{"formula": "CdPb4Se5", "sg": "I4/mmm", "xc": "DFT (PBEsol)", "remark": "without LO-TO splitting", "highest phonon wavenumber at q = 0 (without LO–TO splitting) [1/cm]": 169}